Al3P2As (P3m1)
functional: PBE
minimum optical phonon frequency ω_min at the Γ point (imaginary modes negative): 78.50 cm-1